When triclinic magnesium cadmium zinc telluride MgCdZnTe3 in P1 is calculated with DFT-PBEsol, the ρ_calc is 5.108 g/cm3, the mean NN distance is 2.686 Å, the unit cell dimension a is 7.729 Å, the b lattice parameter is 7.745 Å, the cell length c is 7.762 Å and the avg. NN distance at the Te site (4 neighbors) is 2.743 Å.
We ran DFT-r2SCAN on orthorhombic hafnium tantalum tungsten carbide HfTaW2C4 in Cmmm and found that its ρ_calc is 14.65 g/cm3, its mean NN distance is 2.207 Å, its unit cell dimension a is 6.304 Å, its b lattice parameter is 8.869 Å, its cell length c is 3.144 Å and its avg. NN distance at the W site (6 neighbors) is 2.223 Å.
When Ga3Al3Sb4As2 in P3m1 is calculated with DFT-r2SCAN, the ρ_calc is 4.766 g/cm3, the mean NN distance is 2.558 Å, the unit cell dimension a is 4.236 Å, the cell length c is 20.78 Å and the avg. NN distance at the Sb site (4 neighbors) is 2.631 Å.
We ran DFT-r2SCAN on tetragonal lanthanum cobalt silicide LaCoSi in P4/nmm and found that its ρ_calc is 6.189 g/cm3 and its mean nearest-neighbour (NN) distance of lanthanum for a coordination number of 8 is 3.049 Å.
When rhombohedral ordered HgS0.25Se0.75 in R3m is calculated with DFT-r2SCAN, the ρ_calc is 7.760 g/cm3, the mean NN distance is 2.634 Å, the unit cell dimension a is 4.327 Å, the cell length c is 42.42 Å and the avg. NN distance at the Hg site (4 neighbors) is 2.651 Å.
We ran DFT-r2SCAN on hexagonal RbInPH in P6_3mc and found that its ρ_calc is 3.867 g/cm3, its mean NN distance is 2.255 Å, its unit cell dimension a is 4.228 Å, its cell length c is 12.89 Å and its average distance from the In site to its first coordination shell is 1.828 Å.
We ran DFT-PBEsol on rhombohedral titanium boride Ti2B in R-3m and found that its ρ_calc is 4.266 g/cm3, its mean NN distance is 2.193 Å, its unit cell dimension a is 3.175 Å, its cell length c is 14.25 Å and its avg. NN distance at the Ti site (3 neighbors) is 2.193 Å.
When Ge4S3Te in R3m is calculated with DFT-r2SCAN, the ρ_calc is 4.219 g/cm3, the mean NN distance is 2.449 Å, the unit cell dimension a is 4.793 Å, the cell length c is 30.52 Å and the avg. NN distance at the Ge site (4 neighbors) is 2.689 Å.
We ran DFT-r2SCAN on scheelite-type strontium tungstate and found that its ρ_calc is 6.330 g/cm3, its mean NN distance is 1.918 Å, its unit cell dimension a is 5.431 Å, its cell length c is 11.93 Å and its avg. NN distance at the Sr site (8 neighbors) is 2.597 Å. In the lab, it shows a density of 6.354 g/cm³ (scheelite) and a = 5.416, c = 11.95 Å (scheelite).
We ran DFT-r2SCAN on tetragonal ordered Mg0.5Cd0.5Se in P4/mmm and found that its ρ_calc is 5.582 g/cm3, its mean NN distance is 2.797 Å, its unit cell dimension a is 3.956 Å, its cell length c is 5.602 Å and its avg. NN distance at the Mg site (6 neighbors) is 2.798 Å.
When orthorhombic molybdenum aluminum gallium antimonide Mo3Al2GaSb3 in Fmm2 is calculated with DFT-r2SCAN, the ρ_calc is 8.382 g/cm3, the mean NN distance is 2.770 Å, the unit cell dimension a is 4.887 Å, the b lattice parameter is 14.66 Å, the cell length c is 8.589 Å and the mean nearest-neighbour (NN) distance of aluminum for a coordination number of 10 is 2.841 Å.
We ran DFT-r2SCAN on triclinic AgInCl3Br in P1 and found that its ρ_calc is 3.575 g/cm3, its mean NN distance is 2.444 Å, its unit cell dimension a is 5.728 Å, its b lattice parameter is 5.780 Å, its cell length c is 6.971 Å and its avg. NN distance at the In site (4 neighbors) is 2.422 Å.
We ran DFT-r2SCAN on zincblende boron phosphide (uniaxially strained by -1% along [110]) and found that its ρ_calc is 2.996 g/cm3, its mean NN distance is 1.955 Å, its shortest B–X distance (X in the first shell) is 1.955 Å, its maximum distance from B to its first-shell neighbors is 1.964 Å and its strain averaged over the two transverse directions is 0.105 %. In the lab, unstrained BP (sphalerite, F-43m) shows a density of 2.89 g/cm³ (300 K, pycnometry).
We ran DFT-r2SCAN on trigonal Zn-Ga-Sn compound Zn2Ga2Sn in P-3m1 and found that its ρ_calc is 6.528 g/cm3, its mean NN distance is 2.636 Å, its unit cell dimension a is 4.115 Å, its cell length c is 6.747 Å and its avg. NN distance at the Zn site (7 neighbors) is 2.703 Å.
When Ag2HgSnSe2S2 in C2 is calculated with DFT-r2SCAN, the ρ_calc is 5.974 g/cm3, the mean NN distance is 2.508 Å, the unit cell dimension a is 13.48 Å, the b lattice parameter is 5.867 Å, the cell length c is 5.901 Å and the lattice parameter β (conventional cell) is 115.6 °.
We ran DFT-r2SCAN on orthorhombic Ag2GeTe3 in Cmc2_1 and found that its ρ_calc is 5.916 g/cm3, its mean NN distance is 2.652 Å, its unit cell dimension a is 13.33 Å, its b lattice parameter is 7.723 Å, its cell length c is 7.319 Å and its avg. NN distance at the Ge site (4 neighbors) is 2.631 Å.
When Ca2RhAgGa in Imm2 is calculated with DFT-r2SCAN, the ρ_calc is 5.437 g/cm3, the mean NN distance is 2.755 Å, the unit cell dimension a is 4.269 Å, the b lattice parameter is 9.014 Å, the cell length c is 5.724 Å and the avg. NN distance at the Ag site (10 neighbors) is 2.978 Å.
When Sc3C in P63/mcm is calculated with DFT-r2SCAN, the ρ_calc is 2.942 g/cm3, the mean NN distance is 2.249 Å, the unit cell dimension a is 5.800 Å, the cell length c is 5.690 Å and the avg. NN distance at the C site (6 neighbors) is 2.249 Å.
When tetragonal Li2SiN2 in I4/mmm is calculated with DFT-PBEsol, the ρ_calc is 1.704 g/cm3, the mean NN distance is 1.785 Å, the unit cell dimension a is 3.668 Å, the cell length c is 10.14 Å and the avg. NN distance at the Si site (2 neighbors) is 1.604 Å.
When cubic Sc-Ru-Ir compound Sc2RuIr in Fm-3m is calculated with DFT-r2SCAN, the ρ_calc is 9.664 g/cm3, the mean NN distance is 2.776 Å, the unit cell dimension a is 6.410 Å and the avg. NN distance at the Ir site (8 neighbors) is 2.776 Å.
We ran DFT-r2SCAN on orthorhombic Li-Y-Al-In compound Li3Y6Al2In in Immm and found that its ρ_calc is 4.015 g/cm3, its mean NN distance is 3.163 Å, its unit cell dimension a is 5.204 Å, its b lattice parameter is 7.363 Å, its cell length c is 15.61 Å and its avg. NN distance at the Li site (8 neighbors) is 3.188 Å.
We ran DFT-r2SCAN on ZnGePAs in I212121 and found that its ρ_calc is 4.784 g/cm3, its mean NN distance is 2.375 Å, its unit cell dimension a is 5.535 Å, its b lattice parameter is 5.574 Å, its cell length c is 10.98 Å and its avg. NN distance at the Zn site (4 neighbors) is 2.405 Å.
When Heusler MnNi2Sb is calculated with DFT-r2SCAN, the ρ_calc is 8.917 g/cm3, the mean NN distance is 2.610 Å, the unit cell dimension a is 6.028 Å and the avg. NN distance at the Mn site (8 neighbors) is 2.610 Å. As measured, it has a = 6.001 Å (L2_1).
When monoclinic ordered Sn0.5Si0.5C in Cm is calculated with DFT-PBEsol, the ρ_calc is 5.362 g/cm3, the mean NN distance is 1.814 Å, the unit cell dimension a is 5.897 Å, the b lattice parameter is 9.784 Å, the cell length c is 5.940 Å and the lattice parameter β (conventional cell) is 112.2 °.
When tetragonal rubidium sodium zinc oxide RbNaZnO2 in I4mm is calculated with DFT-HSE06, the ρ_calc is 3.386 g/cm3, the mean NN distance is 2.052 Å, the unit cell dimension a is 3.949 Å, the cell length c is 12.95 Å and the avg. NN distance at the Na site (5 neighbors) is 2.762 Å.
When Pt5IrSi3 in Amm2 is calculated with DFT-r2SCAN, the ρ_calc is 15.85 g/cm3, the mean NN distance is 2.387 Å, the unit cell dimension a is 3.674 Å, the b lattice parameter is 11.41 Å, the cell length c is 6.259 Å and the avg. NN distance at the Ir site (12 neighbors) is 2.727 Å.
We ran DFT-r2SCAN on rhombohedral In6BAs7 in R3m and found that its ρ_calc is 5.476 g/cm3, its mean NN distance is 2.524 Å, its unit cell dimension a is 4.212 Å, its cell length c is 72.48 Å and its avg. NN distance at the In site (4 neighbors) is 2.616 Å.
We ran DFT-r2SCAN on hexagonal strontium digallide (SrGa2) in P6/mmm and found that its ρ_calc is 4.894 g/cm3, its mean NN distance is 2.812 Å, its unit cell dimension a is 4.317 Å, its cell length c is 4.773 Å and its avg. NN distance at the Sr site (12 neighbors) is 3.451 Å. Experimentally, it has a = 4.344, c = 4.732 Å (AlB2 type).
When cubic Mo-Ru compound MoRu3 in Pm-3m is calculated with DFT-r2SCAN, the ρ_calc is 11.83 g/cm3, the mean NN distance is 2.706 Å and the mean nearest-neighbour (NN) distance of molybdenum for a coordination number of 12 is 2.706 Å.
When Al7GaP3As4Sb in Pm is calculated with DFT-HSE06, the ρ_calc is 3.533 g/cm3, the mean NN distance is 2.416 Å, the unit cell dimension a is 6.938 Å, the b lattice parameter is 4.002 Å, the cell length c is 13.29 Å and the lattice parameter β (conventional cell) is 100.0 °.
We ran DFT-r2SCAN on rhombohedral HfSi6C2Ge5 in R3m and found that its ρ_calc is 4.632 g/cm3, its mean NN distance is 2.199 Å, its unit cell dimension a is 3.756 Å, its cell length c is 64.64 Å and its avg. NN distance at the Hf site (3 neighbors) is 2.221 Å.
When cubic copper lead antimonide CuPbSb in P2_13 is calculated with DFT-r2SCAN, the ρ_calc is 9.086 g/cm3, the mean NN distance is 2.680 Å, the unit cell dimension a is 6.596 Å and the avg. NN distance at the Pb site (4 neighbors) is 2.922 Å.